- ScHf4Al (C2/m): r2SCAN shortest Hf–Hf distance 3.02 Å, minimum hafnium–aluminum bond distance d$_{min}$ 3.07 Å, minimum scandium–hafnium bond distance d$_{min}$ 3.07 Å
- Fr2Cu2TiS4 (P42/mcm): r2SCAN+rVV10 minimum titanium–sulfur bond distance d$_{min}$ 2.27 Å, minimum copper–sulfur bond distance d$_{min}$ 2.35 Å, minimum francium–sulfur bond distance d$_{min}$ 3.62 Å
- monoclinic Ag2 La1 Zn1 (C2/c): r2SCAN minimum silver–zinc bond distance d$_{min}$ 2.66 Å, minimum lanthanum–zinc bond distance d$_{min}$ 3.17 Å
- hexagonal Ac1 Pt3 Zn2 (P6/mmm): r2SCAN minimum platinum–zinc bond distance d$_{min}$ 2.58 Å, minimum actinium–zinc bond distance d$_{min}$ 3.26 Å
- monoclinic C$_{6}$H$_{4}$BrNO$_{2}$Pb (C2/c): r2SCAN+rVV10 minimum hydrogen–carbon bond distance d$_{min}$ 1.08 Å, minimum carbon–oxygen bond distance d$_{min}$ 1.26 Å, minimum nitrogen–carbon bond distance d$_{min}$ 1.34 Å, shortest C–C distance 1.38 Å, minimum lead–oxygen bond distance d$_{min}$ 2.42 Å, minimum hydrogen–bromine bond distance d$_{min}$ 2.66 Å
- monoclinic Cs1 Nd1 O12 P4 (P2$_{1}$): r2SCAN minimum phosphorus–oxygen bond distance d$_{min}$ 1.47 Å, minimum neodymium–oxygen bond distance d$_{min}$ 2.38 Å, minimum cesium–oxygen bond distance d$_{min}$ 3.03 Å
- monoclinic Ba2 Pb1 Tl1 (P2$_{1}$/m): r2SCAN minimum thallium–lead bond distance d$_{min}$ 3.17 Å, minimum barium–lead bond distance d$_{min}$ 3.66 Å, minimum barium–thallium bond distance d$_{min}$ 3.67 Å
- cubic Cl6 Cs2 Po1 (Fm$\bar{3}$m): r2SCAN+rVV10 minimum polonium–chlorine bond distance d$_{min}$ 2.61 Å, minimum cesium–chlorine bond distance d$_{min}$ 3.70 Å
- orthorhombic B10 Co1 Th2 (Pbam): r2SCAN shortest B–B distance 1.67 Å, minimum cobalt–boron bond distance d$_{min}$ 2.10 Å, minimum thorium–boron bond distance d$_{min}$ 2.87 Å
- C8H8BrN3O2S (P-1): r2SCAN+rVV10 minimum carbon–sulfur bond distance d$_{min}$ 1.71 Å, minimum carbon–bromine bond distance d$_{min}$ 1.90 Å
- trigonal Fr1 H3 Rb2 (P$\bar{3}$m1): r2SCAN+rVV10 minimum rubidium–hydrogen bond distance d$_{min}$ 2.99 Å, minimum francium–hydrogen bond distance d$_{min}$ 3.17 Å
- orthorhombic Al1 Tb2 (Pnma): r2SCAN minimum terbium–aluminum bond distance d$_{min}$ 3.07 Å